First-principles data

Ni4AuZn3 [Pmma], neutral Au-on-Zn antisite (site 2 of 3), 32-atom cell, from the pure elements by r2SCAN+rVV10 => energy of formation 0.72 eV
RaSr2F6 [#139], neutral missing radium atom, 36-atom supercell, referenced to the pure elements by hybrid DFT (HSE06) (remark: doubtful: it includes the strain energy of another functional's geometry) => energy of formation 14.98 eV
chalcopyrite AgInSe2 [I-42d], (110) surface, 4.3 Å film by DFT (PBEsol) => surface energy σ 0.30 J/m2
TiSnSSe3 [#8], 2D sheet, 2 layers thick by DFT (r2SCAN) => near-Fermi-level density of states (DOS, window half-width ≈ 0.2 eV) 0.194 states/eV per atom
Ti3VC2N2 [#8], neutral boron interstitial defect, 32-atom supercell, referenced to the pure elements by TM (remark: doubtful: it includes the strain energy of another functional's geometry) => energy of formation 2.04 eV
ordered PtSe0.5S1.5 [#164] by HSE06+D3(BJ) => theoretical bandgap 0.83 eV
Ti3SiC [Cmcm], Zr substituting for Ti (14-fold site), 1 in 18 by DFT (r2SCAN) (remark: doubtful: it includes the strain energy of another functional's geometry) => energy of substitution 0.31 eV
La2Pd4GaAs3 [#21] by r2SCAN+D3(BJ)-ATM => near-Fermi-level density of states (DOS, window half-width ≈ 0.4 eV) 0.436 states/eV per atom